First-principles data

[r2SCAN+rVV10] α-cristobalite SiO2(101) at a hydroxyl coverage of 4.9 nm⁻² (one OH per silanol Si), reaction Al-O-H* + ZrCl4 → Al-O-ZrCl3* + HCl (next cycle's ligand exchange; following O-H* + AlMe3 → O-AlMe2* + CH4 and then O-AlMe2* + H2O → O-AlMe(OH)* + CH4 and then O-AlMe(OH)* + H2O → O-Al(OH)2* + CH4; the grafted Al is bonded to one O and one OH of the surface), 1.63 nm² cell (remark: the starting surface has a lower form): length of the new zirconium–oxygen bond in the reaction product = 1.86 Å
[r2SCAN+rVV10] monoclinic ZrO2(-111) surface, hydroxylated to 2.3 terminal OH nm⁻² and 2.3 bridging OH nm⁻², with 2.3 H2O nm⁻², reaction O-H* + Zr(NMe2)4 → O-Zr(NMe2)3* + HNMe2 (first ligand exchange), 1.33 nm² cell (remark: other bonds change too): r(Zr-O), bond formed, in the product geometry = 2.11 Å